DFT results

Crystal; Space group; Case; Functional; Remark; Result
the gas-phase reaction Zr(NEt2)4 → Zr(NHEt)(NEt2)3 + C2H4; -; -; ωB97M-V//PBE0-D3(BJ); not checked against measurements; "one-step enthalpic barrier at 298 K 259.9 kJ mol⁻¹; one-step free-energy barrier, ΔG‡, at T = 298 K and p = 1 bar 265 kJ mol⁻¹; one-step free-energy barrier, ΔG‡, at T = 500 K and p = 1 bar 267 kJ mol⁻¹; one-step free-energy barrier, ΔG‡, at T = 700 K and p = 1 bar 268 kJ mol⁻¹"
H-terminated 4H-SiC(0001); -; neutral Ga atom on Si's site, cell area 0.98 nm²; r2SCAN+rVV10; charges from the smooth valence density; "Bader charge of the Ga atom (in the top atomic layer) 1.17 e; Bader charge of the Ga atom (in the top atomic layer, without that site's H) 1.21 e"
amorphous oxide with a metal composition of In:Ga:Zn = 1:1:2; -; "O atom (bonded to 1 Ga and 2 Zn; 3.22 Å from the defect) at interstitial H (charge +1; as a hydroxyl; nearest metals Ga at 2.4 Å, Ga at 2.6 Å, In at 2.8 Å, Zn at 3.1 Å and In at 3.3 Å)"; LAK on r2SCAN geometries; "such values missed their lab check; a learned potential made the glass"; ¹⁷O quadrupole coupling constant (C_Q) 4.03 MHz
otherwise H-covered Si(001)-2×1, with one C atom just under the site; -; reaction SiH2Cl2(g) → SiH2Cl* + Cl* (dissociative adsorption) at the two atoms of one dimer (bare Si and bare Si), 2.36 nm² cell; transition-state theory on RPBE//r2SCAN+rVV10; r2SCAN+rVV10 missed its lab check on barriers; "log10 of the rate in s⁻¹ per unoccupied site for gas-phase reactant at 1 Torr crossing the barrier at 400 °C -1.0; log10 of the rate in s⁻¹ per unoccupied site for gas-phase reactant at 1 Torr crossing the barrier at 600 °C -0.5; log10 of the rate in s⁻¹ per unoccupied site for gas-phase reactant at 1 Torr crossing the barrier at 800 °C -0.1; log10 of the rate in s⁻¹ per unoccupied site for gas-phase reactant at 1 Torr crossing the barrier at 1000 °C 0.2"
MnP-type RhSi(011) slab in which one Rh atom 3.3 Å below the Si-terminated surface is replaced by Br; -; axis convention b < a < c; r2SCAN+rVV10 on rescaled rev-vdW-DF2 geometries; "the same calculation in rev-vdW-DF2 missed its lab check on pure metals; a whole plane shifted sideways, so it may depend on the slab's size; metastable, as a structure with a displaced host atom lies lower"; substitutional formation energy E_f (μ_Br from gaseous HBr minus 1/2 H2, μ_Rh from bulk solid Rh) 5.23 eV
gas-phase reaction Ta(NtBu)(NEtMe)3 → Ta(NtBu)(NEtMe)2 + NEtMe; -; -; a collision-limit estimate on r2SCAN-D4//PBE0-D3(BJ); not checked against measurements; "upper-limit estimate of log10(k∞ / s⁻¹) at T = 200 °C -18.1; upper-limit estimate of log10(k∞ / s⁻¹) at T = 300 °C -11.3; upper-limit estimate of log10(k∞ / s⁻¹) at T = 400 °C -6.5"
β-Si3N4(0001) with NH2 and NH coverages of 6.0 and 6.0 nm⁻²; -; band of the antisymmetric N-H stretch of weakly hydrogen-bonded NH2 bonded to Si (5 modes per cell) at the reacting site before the step Mo(CO)6 → Mo(CO)5* + CO, 1.5 nm² surface cell; r2SCAN+rVV10; "such values missed their lab check in r2SCAN+rVV10; rough for a hydrogen-bonded group"; band position with Morse anharmonic correction 3441 1/cm
gaseous allyl; -; name: allyl radical; ωB97M-V//ωB97X-D3(BJ); -; "C 2p weight in the excess-electron MO of the relaxed anion 98 %; root-mean-square (RMS) radius of the orbital occupied by the extra electron in the geometry-optimized anion 2.0 Å"
gas-phase dissociative ionization e⁻ + Mg(SMe)2 → Mg(SMe) + SMe⁺ + 2 e⁻; -; -; PBE0-D3(BJ)//ωB97X-D3(BJ); not checked against measurements; reaction threshold energy from thermochemistry at 0 K 12.16 eV
amorphous oxide with a metal composition of In:Ga:Zn = 2:2:1; -; O atom (bonded to 1 In and 2 Ga at 1.84 to 2.11 Å), sample 4, generated by quenching, no defect introduced; LAK on r2SCAN geometries; "such values missed their lab check; a learned potential made the glass"; ¹⁷O quadrupole coupling constant (C_Q) 6.29 MHz
interstitial O in a heterostructure of amorphous HfO2 between Ti3AlC(001) electrodes; -; 1.2 Å from the terminating plane of the electrode at interface 1, density per area 7.2×10¹³ cm⁻²; DFT (PBEsol); "one site in one model; not checked against measurements"; E_f(EF,electrode) relative to molecular O2 -4.75 eV
H-covered Si(110); -; reaction GeH2(g) + H* → GeH3* (insertion in a surface bond) at a surface Si atom, 1.25 nm² supercell; transition-state theory on rev-vdW-DF2//r2SCAN+rVV10; not checked against measurements; "common logarithm of the rate constant in s⁻¹ for the adsorbed reactant to cross the barrier at 400 °C 11.1; common logarithm of the rate constant in s⁻¹ for the adsorbed reactant to cross the barrier at 600 °C 11.5; common logarithm of the rate constant in s⁻¹ for the adsorbed reactant to cross the barrier at 800 °C 11.8; common logarithm of the rate constant in s⁻¹ for the adsorbed reactant to cross the barrier at 1000 °C 12.0"
zinc-blende InP; F-43m; O on P's site, charge 0, spin 1/2, about Td symmetry, nucleus: P with 4 In at 2.55 to 2.58 Å, 4.09 Å from the atom with the most spin, mean of 12 alike; DD-PBE0 on HSE06 geometries; -; Voronoi spin population of the atom 0.022 electrons
an O vacancy in amorphous In-Zn oxide (In:Zn = 5:1); -; mean over samples; DD-PBE0 + transition-state theory with r2SCAN prefactors; "a learned potential made the glass; not checked against measurements"; "defect diffusivity at 100 °C in charge state +2, as log10(D in cm²/s) -17.1; defect diffusivity at 200 °C in charge state +2, as log10(D in cm²/s) -13.8; defect diffusivity at 300 °C in charge state +2, as log10(D in cm²/s) -11.6; defect diffusivity at 400 °C in charge state +2, as log10(D in cm²/s) -10.2"
SiBrCl3* → SiCl3* + Br* on the Si-terminated TaSi2(10-12) surface; -; -; r2SCAN+rVV10//rev-vdW-DF2; the same calculation in rev-vdW-DF2 missed its lab check; "Ea from the adsorbed reactant 0.48 eV; ETS relative to the gas-phase reactant 0.03 eV"
Ru(0001)-(2×2) with 0.25 ML of O in hcp sites; -; C atom (bonded to 3 H and C) of intact adsorbed Si(nPr)Cl3, at a coverage of 0.99/nm²; r2SCAN ΔSCF on r2SCAN+rVV10 geometries; "not checked against measurements; at best metastable, as a reacted form is lower"; "core-level C 1s binding-energy shift (relative to C bonded to 3 H and C in gaseous Si(nPr)Cl3, after adding the adsorbate-free surface's work function) -1.34 eV; initial-state part of the C 1s shift (relative to C bonded to 3 H and C in gaseous Si(nPr)Cl3, after adding the adsorbate-free surface's work function) 1.08 eV; final-state (screening) part of the C 1s shift (relative to C bonded to 3 H and C in gaseous Si(nPr)Cl3, after adding the adsorbate-free surface's work function) -2.42 eV"
amorphous oxide with a metal composition of In:Ga:Zn = 5:1:3; -; "In atom (neighbours O at 2.15, 2.16, 2.16, 2.19 and 2.29 Å; nearest metal In at 3.13 Å; 2.47 Å from the defect) at an O vacancy (charge +1; the missing O was bonded to 2 In, 1 Ga and 1 Zn; nearest metals Ga at 2.1 Å, In at 2.2 Å, In at 2.5 Å, Zn at 2.5 Å and In at 3.5 Å)"; HSE06 on r2SCAN geometries; "not checked against measurements; a learned potential made the glass; the structure isn't a minimum in HSE06; it may ionize in a larger cell; this method's Ga and In couplings were 30 to 70% too small in two measured radicals; the isotropic part lacks core polarization; this form is never the stable one in HSE06"; "A_iso(¹¹⁵In) 780 MHz; weakest principal hyperfine coupling to the indium-115 nucleus 759 MHz; second-strongest principal hyperfine coupling to the indium-115 nucleus 760 MHz; A_max(¹¹⁵In) (hyperfine principal value of largest magnitude) 821 MHz"
baddeleyite-type hafnium(IV) oxide; -; S replacing O, charge -1, spin 1/2, on the O site with 3 Hf at a mean 2.08 Å, about C1 symmetry, nucleus: S with 3 Hf at 2.37 to 2.52 Å and 2 O at 2.66 to 2.70 Å, part of the defect, 2.39 Å from the atom with the most spin; DD-PBE0 on HSE06 geometries; -; "CQ(³³S) -6.98 MHz; Voronoi spin population of the atom 0.014 electrons"
ZrO2:(Ga,Ta) in the polar Pca2₁ phase, on 3.12% and 3.12% of cation sites respectively; -; cell relaxed to zero stress, single Zr30GaTaO64 SQS, lowest-energy polarization inversion path found with no imposed uniformity, 32 f.u.; DFT-LDA; not checked against measurements; barrier height for polarization switching 18.5 meV per formula unit
aqueous-phase conversion of [Zn(C3H3O4)(H2O)5]⁺ to [Zn(C3H2O4)(H2O)4] with release of H2O and H⁺; -; ligand, in any protonation state: malonate; ωB97M-V/SMD//B3LYP-D4 with no outer waters and a literature proton hydration energy; "this method missed its lab check; the method's mean absolute error on like measurements is 4.1 log units"; "pK_a at 25 °C -0.7; ΔrG° at 25 °C -3.9 kJ mol⁻¹"
reaction Ni(acac)* → Ni* + acac* on Al/Ni-terminated NiAl(110); -; acac: acetylacetonate; harmonic transition-state theory on r2SCAN+rVV10//rev-vdW-DF2; the same calculation in rev-vdW-DF2 missed its lab check on barriers; "log10 of the forward rate constant in s⁻¹ at 200 °C 2.3; log10 of the forward rate constant in s⁻¹ at 300 °C 4.2; log10 of the forward rate constant in s⁻¹ at 400 °C 5.5; log10(k_rev/s⁻¹) at 300 °C, per site at unit coverages 9.2"
single W adatom on Cu(100) with Mn in a quarter of its top layer; -; -; transition-state theory on RPBE; "not checked against measurements; the adatom is metastable, as it's lower once it enters or rearranges the surface; functionals disagree on its spin; the added element's arrangement is assumed; the prefactor is assumed, and may be tenfold off"; "kex per path, adatom ↔ surface atom (T = 25 °C) 110 s⁻¹; kex per path, adatom ↔ surface atom (T = 100 °C) 20000 s⁻¹; kex per path, adatom ↔ surface atom (T = 250 °C) 8.1e+06 s⁻¹; kex per path, adatom ↔ surface atom (T = 400 °C) 2.4e+08 s⁻¹"
bare TiN(100) slab; -; butylsilane adsorbed, 1.16 nm² supercell, gas pressure 10 Pa; transition-state theory on optB88-vdW//r2SCAN+rVV10; not checked against measurements; log10(equilibrium coverage) of the molecularly adsorbed species at 250 °C, as a fraction of sites and with reactions neglected -6.0
freestanding ZrO2 membrane with (011) faces and 5 cation layers, derived from the monoclinic P21/c polymorph; -; clean surface; r2SCAN+rVV10; not checked against measurements; "surface formation energy (mean of both faces) 1.95 J/m^2; energy with respect to the bulk monoclinic (P21/c) phase 923.0 meV per cation; absolute vacuum-level difference between the two surfaces 0.38 eV"
clean W(110); -; "surface W atom (bonded to 10 W, and to Si and Cl of the adsorbate; 0.1 Å above the adsorbate-free surface's top heavy atom; one of 2 alike) beside reacted SiH2Cl2 (split into SiH2 (on W) and 2 × Cl (on W)), at a coverage of 0.88/nm²"; r2SCAN+rVV10; other products may be lower; "shortest W-W bond distance 2.71 Å; maximum W–W bond length 3.27 Å; W–Si(ads) bond length 2.48 Å; W–Cl(ads) bond length 2.59 Å"
an O vacancy with added S near the interface of amorphous HfO2 on amorphous InGa3Zn2O8; -; 0.2 Å into the amorphous HfO2 from interface 1; HSE06 hybrid DFT; "one site in one model; the glass itself may hold the carrier; includes a wider rearrangement of the stack; this method missed its lab check"; (+4/0) charge transition level above the a-InGa3Zn2O8 VBM 2.74 eV
InGaZnO4 (amorphous); -; "In atom (neighbours O at 2.10, 2.12, 2.16, 2.19, 2.22 and 2.39 Å; nearest metal In at 3.21 Å), sample 2, generated by quenching, no defect introduced"; r2SCAN meta-GGA; "not checked against measurements; a learned potential made the glass"; In 1s XPS binding energy shift (initial-state approximation) referenced to the mean of all In sites in the defect-free film -0.15 eV
Pbca-phase ZrO2:Nb (Nb on 12.5% of cation sites) with compensating cation vacancies on 3.12% of cation sites; -; stress-free, Zr27Nb4O64 SQS supercell, one configuration; r2SCAN meta-GGA; not checked against measurements; "smallest of the three pseudocubic lattice parameters 5.016 Å; median of the three pseudocubic lattice parameters 5.087 Å; max(apc, bpc, cpc) 5.249 Å"
the gas-phase dissociative ionization e⁻ + GeMeBr3 → GeBr3⁺ + CH3 + 2 e⁻; -; -; ωB97M-V//ωB97X-D3(BJ); not checked against measurements; reaction threshold energy from thermochemistry at 0 K 11.30 eV
perovskite-structured KNbO3; -; (001)-oriented film under -1% biaxial strain, monoclinic Cm phase, pseudocubic axes with a ≤ b; DFT (PBEsol); "not checked against measurements; functionals give different space groups"; "average polar displacement of Nb along a 0.056 Å; average b-axis polar displacement of niobium atoms 0.056 Å; average polar shift of Nb in the c direction 0.162 Å"
an O vacancy near the interface of Hf0.5Zr0.5O2/SiO2 on Si(001); -; 2.8 Å into the amorphous Hf0.5Zr0.5O2 from interface 3, the second interface of SiO2 with Hf0.5Zr0.5O2, at a site bonded to 1 Hf + 3 Zr; HISS; "one site in one model; the defect moves or rebonds away from this site; a lower structure may be missing; the same calculation in HSE06 missed its lab check"; +2/0 trap level above the silicon valence band edge 0.87 eV
amorphous oxide with a metal composition of In:Ga:Zn = 3:1:1; -; "H atom (neighbours Ga at 1.66 Å (which has 4 O), In at 2.03 Å (4 O), In at 2.37 Å (5 O); nearest O at 2.18 and 2.44 Å) at an O vacancy holding one H (charge -1; as H on metal; the missing O was bonded to 3 In and 1 Ga; nearest metals Ga at 1.4 Å, In at 2.0 Å, In at 2.5 Å, In at 3.6 Å and Ga at 3.9 Å)"; r2SCAN meta-GGA; "such values missed their lab check, which had only other elements; a learned potential made the glass; metals trap two of the electrons, and in HSE06 such forms are almost never as stable as charge +1"; "electric quadrupole coupling constant C_Q of the ²H nucleus 0.041 MHz; EFG asymmetry parameter η 0.50"